Simulation summary

Q: What does DFT-PBEsol give for monoclinic ordered PbS0.25Se0.5Te0.25 (#12) (uniaxial strain ∥ [010]: +1%)?
A: The volume is 29.0 Å³ per atom.

Task: estimate the SevenNet-l3i5 (machine-learned potential) result for orthorhombic NiPtFeMn (#47) (uniaxial strain ∥ [100]: +2.4%).
Answer: energy relative to the unstrained cell 3.755 meV/atom and uniaxial stress, positive in tension 4.155 GPa